Calculated properties

Within PBE0-D3(BJ)//ωB97X-D3(BJ), the gas-phase dissociative electron attachment e⁻ + n-Si4H10 → SiH3SiH2SiH2SiH2⁻ + H (parent molecule: tetrasilane) (remark: not checked against measurements) is found to have a thermochemical threshold energy at 0 K of 1.55 eV. Within B2GP-PLYP-D3(BJ)//ωB97X-D3(BJ), the gas-phase ion-pair formation e⁻ + FeH(CO) → Fe(CO)⁺ + H⁻ + e⁻ (remark: not checked against measurements; spin-contaminated) is found to have a thermochemical threshold energy at 0 K of 9.24 eV. Within r²SCAN-D4//ωB97X-D3(BJ), the gas-phase dissociative ionization e⁻ + AlHPh → AlH⁺ + Ph + 2 e⁻ (remark: not checked against measurements) is found to have a thermochemical threshold energy at 0 K of 10.53 eV. Within B2GP-PLYP-D3(BJ)//ωB97X-D3(BJ), the process e⁻ + ScCl3(C2H4) → ScCl3⁻ + C2H4 (DEA, gas phase) (remark: not checked against measurements) is found to have a thermochemical threshold energy at 0 K of -0.90 eV.